ωB97M-V//r2SCAN+rVV10 gives the reaction O-HfBr3* + H → O-HfBr2* + HBr (ligand's removal by a hydrogen atom; following O-H* + HfBr4 → O-HfBr3* + HBr; the grafted Hf is bonded to one O and one OH of the surface) on α-cristobalite SiO2(101) with single silanols (one OH per surface Si) at 4.9 per nm² (periodic surface cell, 1.63 nm²) (remark: not checked against measurements) a ΔE_ads before reaction (negative if bound) of 0.02 eV, an E(separated products) − E(separated reactants) of 0.68 eV, a reaction energy from separated reactants to adsorbed products, before desorption of 0.33 eV and an energy needed to release the adsorbed product into the gas phase of 0.35 eV. r2SCAN+rVV10 gives the reaction AsH3(g) → AsH2* + H* (dissociative adsorption) at the two atoms of one dimer (bare Ge and bare Ge) on bare Ge(001)-(2×1) surface, biaxial strain −1.5% (periodic surface cell, 2.48 nm²) (remark: not checked against measurements) a ΔE_ads before reaction (negative if bound) of -0.82 eV and a reaction energy relative to the separated reactants of -1.75 eV. HSE06-D3(BJ)//r2SCAN+rVV10 with a ωB97M-V cluster correction predicts that the reaction SiCl2(g) → SiCl2* (addition to dangling bonds; the Si atom bridges the two sites) at the two atoms of one dimer (bare Si and bare Si) on otherwise Cl-covered Si(001)-2×1 (2.36 nm² cell) (remark: not checked against measurements; one of the step's bonds has already formed) has a ΔE_ads before reaction (negative if bound) of -1.53 eV. ωB97M-V//r2SCAN+rVV10 predicts that the ligand transfer F* + AlCl(CH3)2 → CH3* + AlFCl(CH3), which hands CH3 to the added Hf atom (originally bonded to 6 F) on HfF4(100) with one added HfF4 unit (1.52 nm² cell) (remark: not checked against measurements) has an adsorption energy of the reactant in the initial state, negative when bound of -1.99 eV, an energy of reaction between the separated reactants and the separated products of 0.34 eV, a reaction energy from the separated reactants to the adsorbed products, before desorption of -1.12 eV and an energy of the desorbed gaseous product relative to its adsorbed state of 1.46 eV. r2SCAN+rVV10 predicts that the reaction SiH4(g) → SiH3* + H* (dissociative adsorption) at the two atoms of one dimer (bare Si and bare Si) on clean Si(001)-(2×1) with one subsurface Ge atom just below the reaction site (periodic surface cell, 2.36 nm²) (remark: not checked against measurements) has a ΔE_ads before reaction (negative if bound) of -0.42 eV and a reaction energy relative to the separated reactants of -2.29 eV. RPBE//r2SCAN+rVV10 gives the reaction BH3 → BH2* + H* (dissociative adsorption) on unpassivated W(110) surface (periodic surface cell, 1.13 nm²) (remark: not checked against measurements) a ΔE_ads before reaction (negative if bound) of -2.60 eV, a reaction energy relative to the separated reactants of -2.64 eV and an E_rxn at the most stable site found (product vs. separated reactants) of -2.87 eV. rev-vdW-DF2//r2SCAN+rVV10 gives the etch step (*N)2(*NH)SiF + HF(g) → (*N)2SiF2···*NH2 (HF adding across the Si-N back bond (to *NH)) on β-Si3N4(0001) surface with 6.0 F atoms and 6.0 NH groups per nm² (supercell cross-section 1.50 nm²) (remark: not checked against measurements) an energy of adsorption before reaction (negative = favourable) of -0.19 eV and a reaction energy from separated reactants to product of 0.23 eV. ωB97M-V//r2SCAN+rVV10 predicts that the reaction SiH4(g) + H* → SiH3* + H2(g) (exchange with a surface group; the molecule's H atom bonds to the surface group's H atom, and the rest of the molecule stays on the surface) at a surface P atom on H-covered InP(001)-2×2 (one H on each dimer, 1.39 nm² cell) (remark: not checked against measurements) has a ΔE_ads before reaction (negative if bound) of -0.37 eV, an E(separated products) − E(separated reactants) of 0.47 eV, a reaction energy from separated reactants to adsorbed products, before desorption of 0.43 eV and an energy needed to release the adsorbed product into the gas phase of 0.04 eV. rev-vdW-DF2//r2SCAN+rVV10 gives the reaction SiH2Cl2(g) → SiHCl2* + H* (dissociative adsorption; SiHCl2 goes to the C atom and H to the Si atom) at an atom of a step's edge and a top atom bonded to it (bare Si and bare C) on H-precovered 4H-SiC(000-1) surface with bilayer steps, bare only where the reaction needs open sites (periodic surface cell, 2.62 nm²) (remark: not checked against measurements) a ΔE_ads before reaction (negative if bound) of -0.43 eV and a reaction energy relative to the separated reactants of -3.13 eV. HSE06-D3(BJ)//r2SCAN+rVV10 gives the reaction SiMe3(NMe2) → SiMe3* + NMe2* (dissociative adsorption) on bare monoclinic HfO2(-111) (1.31 nm² cell) (remark: not checked against measurements) a ΔE_ads before reaction (negative if bound) of -1.48 eV, a reaction energy relative to the separated reactants of -1.64 eV and an E_rxn at the most stable site found (product vs. separated reactants) of -2.07 eV. r2SCAN+rVV10 predicts that the reaction H2O(g) → OH* + H* (dissociative adsorption; OH goes to the Al rest atom and H to the Al adatom) at an adatom and the nearest rest atom (bare Al and bare Al) on clean AlN(0001)-2×2 with Al adatoms (1.00 nm² cell) (remark: not checked against measurements) has a pre-reaction adsorption energy (negative = energetically favorable) of -1.87 eV and a reaction energy relative to the separated reactants of -2.76 eV.